Calculated properties

ScPS2Se2 (P1) by HSE06 hybrid DFT => volume per atom 26 A^3/atom